At the r2SCAN on HSE06 geometries level, the Ga-Sn pair (Ga_Si–Sn_Si) in diamond cubic Si [No. 227] (charge 0, spin 1/2, about C3v symmetry, nucleus: Si with 4 Si at 2.35 to 2.36 Å, 5.97 Å from the atom with the most spin, mean of 3 alike) (remark: probably depends on the cell's size) shows an atomic spin population (Voronoi partitioning) of 0.027 electrons.